Crystal	Space group	System	Functional	Remark	Result
4H-SiC	-	vacancy–boron complex (VC–BSi), 4H polytype, charge 0, spin 1/2, on the hexagonal site of C and the quasi-cubic site of Si, about Cs symmetry, nucleus: Si with 3 C at 1.88 to 1.93 Å, 3.11 Å from the atom with the most spin, mean of 2 alike	r²SCAN on HSE06 geometries	-	net spin within the atom's Voronoi cell 0.092 electrons
monoclinic HfO2	P21/c	Ta on Hf's site, charge -1, spin 1, about C1 symmetry, nucleus: Hf with 7 O at 2.06 to 2.24 Å, 4.04 Å from the atom with the most spin	HSE06 hybrid DFT	-	net spin within the atom's Voronoi cell 0.008 electrons; atomic d spin population ρ_d (PAW sphere) 0.007 electrons
diamond cubic Si	Fd-3m	iron–indium complex (Fe_{i}–In_{Si}), charge +1, spin 2, about Cs symmetry, nucleus: Si with 4 Si at 2.34 to 2.35 Å, 4.83 Å from the atom with the most spin	DD-PBE0 on HSE06 geometries	-	net spin within the atom's Voronoi cell 0.031 electrons
β-Si3N4	P63/m	C on N's site next to interstitial H, charge -1, spin 1/2, on the N site with 3 Si at a mean 1.74 Å, about Cs symmetry, nucleus: Si with 4 N at 1.71 to 1.73 Å, 3.11 Å from the atom with the most spin, mean of 2 alike	DD-PBE0 on HSE06 geometries	this charge is never the stable one	net spin within the atom's Voronoi cell 0.023 electrons
wurtzite AlN	P63mc	vacancy–oxygen complex (VN–ON), charge -1, spin 1/2, about Cs symmetry, nucleus: Al with 4 N at 1.88 to 1.91 Å, 3.44 Å from the atom with the most spin, mean of 2 alike	DD-PBE0 on HSE06 geometries	-	net spin within the atom's Voronoi cell 0.006 electrons
Si2N2O	Cmc21	C on N's site, charge 0, spin 1/2, about C1 symmetry, nucleus: Si with 1 O at 1.63 Å, 2 N at 1.72 to 1.73 Å and 1 C at 1.80 Å, 1.8 Å from the atom with the most spin, mean of 2 alike	r²SCAN on HSE06 geometries	-	net spin within the atom's Voronoi cell 0.012 electrons
monoclinic ZrO2	P21/c	oxygen divacancy (VO–VO), charge +1, spin 1/2, on the O site with 4 Zr at a mean 2.21 Å and the O site with 3 Zr at a mean 2.09 Å, about C1 symmetry, nucleus: Zr with 5 O at 2.03 to 2.23 Å, 3.47 Å from the atom with the most spin	r²SCAN on HSE06 geometries	-	net spin within the atom's Voronoi cell 0.205 electrons
α-quartz SiO2	-	silver atom occupying a silicon lattice site (AgSi), charge 0, spin 1/2, about C2 symmetry, nucleus: Si with 4 O at 1.61 to 1.62 Å, 4.13 Å from the atom with the most spin, mean of 2 alike	DD-PBE0 on HSE06 geometries	HSE06, which gave the structure, may spread the hole too far	net spin within the atom's Voronoi cell 0.001 electrons